the gas-phase dissociative ionization e⁻ + HfCpCl3 → HfCpCl2⁺ + Cl + 2 e⁻ was studied in ωB97M-V//ωB97X-D3(BJ) (remark: not checked against measurements), where its thermochemical threshold Eth(0 K) equals 11.78 eV.
Within ωB97M-V//ωB97X-D3(BJ), the gas-phase dissociative ionization e⁻ + TiEtCl2 → TiEtCl + Cl⁺ + 2 e⁻ (remark: not checked against measurements) is found to have a thermochemical threshold Eth(0 K) of 17.76 eV.
the gas-phase ion-pair formation e⁻ + Ti(NEt2) → Ti⁻ + NEt2⁺ (rearranged) + e⁻ was studied in B2GP-PLYP-D3(BJ)//ωB97X-D3(BJ) (remark: not checked against measurements; a ground state's spin is unsure; an electronic state is unsure), where its thermochemical threshold Eth(0 K) equals 7.91 eV.
the gas-phase dissociative ionization e⁻ + AlH2(NEtMe2) → AlH2⁺ + NEtMe2 + 2 e⁻ was studied in CCSD(T)//ωB97X-D3(BJ) (remark: not checked against measurements), where its thermochemical threshold Eth(0 K) equals 8.32 eV.
the gas-phase dissociative electron attachment e⁻ + GeMe3(NSi2H6) → GeMe2(NSi2H6) + CH3⁻ was studied in ωB97M-V//ωB97X-D3(BJ) (remark: not checked against measurements), where its thermochemical threshold Eth(0 K) equals 3.37 eV.
the gas-phase dissociative electron attachment e⁻ + Sc(MeCp)2 → Sc(MeCp) + MeCp⁻ was studied in ωB97M-V//ωB97X-D3(BJ) (remark: not checked against measurements), where its thermochemical threshold Eth(0 K) equals 2.89 eV.
the gas-phase ion-pair formation e⁻ + Ru(allyl)Br(CO)2 → Ru(allyl)Br(CO)⁻ + CO⁺ + e⁻ was studied in r²SCAN-D4//ωB97X-D3(BJ) (remark: not checked against measurements), where its thermochemical threshold Eth(0 K) equals 13.56 eV.
the gas-phase dissociative electron attachment e⁻ + AlMe3(C2H4) → AlMe2(C2H4)⁻ + CH3 was studied in ωB97M-V//ωB97X-D3(BJ) (remark: not checked against measurements), where its thermochemical threshold Eth(0 K) equals 1.46 eV.
Within PBE0-D3(BJ)//ωB97X-D3(BJ), Br atom elimination from RuClBr upon gas-phase electron capture to leave the RuCl⁻ anion (remark: not checked against measurements) is found to have a thermochemical threshold Eth(0 K) of 2.14 eV.
Within PBE0-D3(BJ)//ωB97X-D3(BJ), the gas-phase dissociative electron attachment e⁻ + Zr(MeCp)Me(OMe) → ZrMe(OMe) + MeCp⁻ (remark: not checked against measurements; a ground state's spin is unsure) is found to have a thermochemical threshold Eth(0 K) of 2.98 eV.
Within PBE0-D3(BJ)//ωB97X-D3(BJ), the gas-phase dissociative electron attachment e⁻ + BMe2Cl → BMeCl + CH3⁻ (remark: not checked against measurements) is found to have a thermochemical threshold Eth(0 K) of 4.43 eV.
Within ωB97M-V//ωB97X-D3(BJ), the gas-phase dissociative electron attachment e⁻ + InMe(NCO) → In(NCO) + CH3⁻ (remark: not checked against measurements) is found to have a thermochemical threshold Eth(0 K) of 0.61 eV.
Within r²SCAN-D4//ωB97X-D3(BJ), the gas-phase dissociative electron attachment e⁻ + BMe2(OCH2CF3) → BMe(OCH2CF3)⁻ + CH3 (remark: not checked against measurements) is found to have a thermochemical threshold Eth(0 K) of 3.74 eV.
the reaction HfCl3I(g) + e⁻ → HfCl2I⁺(g) + Cl⁻(g) + e⁻ was studied in CCSD(T)//ωB97X-D3(BJ) (remark: not checked against measurements), where its thermochemical threshold Eth(0 K) equals 9.28 eV.
Within CCSD(T)//ωB97X-D3(BJ), the gas-phase dissociative electron attachment e⁻ + AlH(AsH3) → Al(AsH3)⁻ + H (remark: not checked against measurements; the neutral has a lower form) is found to have a thermochemical threshold Eth(0 K) of 2.49 eV.
Within ωB97M-V//ωB97X-D3(BJ), the gas-phase dissociative ionization e⁻ + MoCpH(CO)2 → MoH(CO)2⁺ + Cp + 2 e⁻ (remark: not checked against measurements; a ground state's spin is unsure) is found to have a thermochemical threshold Eth(0 K) of 11.63 eV.